Task: estimate the r²SCAN+rVV10 with HSE06 band edges result for TeO2(101) deposited on Ba2ZnN2(001).
Answer: valence offset (film less substrate) -2.13 eV and conduction offset (film less substrate) 0.80 eV